{"compound": "CuNi3", "space_group": "Pm-3m", "system": "at 4 GPa", "method": "DFT-r2SCAN", "mean Fermi velocity [10⁵ m/s]": 3.569, "largest spin moment on one atom [μB]": 0.605}
{"compound": "Sb4Bi3Br3", "space_group": "C2/m", "method": "DFT-r2SCAN", "density of states within about 0.2 eV of the Fermi level [states/eV per atom]": 0.517}
{"compound": "SrMg2CO", "space_group": "P3m1", "system": "-2.4% biaxial strain in the (10-10) plane", "method": "PBE+D3", "remark": "without LO-TO splitting", "highest zone-center phonon frequency [cm-1]": 520}
{"compound": "ReMoSSe3", "space_group": "P3m1, no. 156", "system": "at 1 GPa", "method": "PBE+D3(BJ)", "volume [Å³/atom]": 19}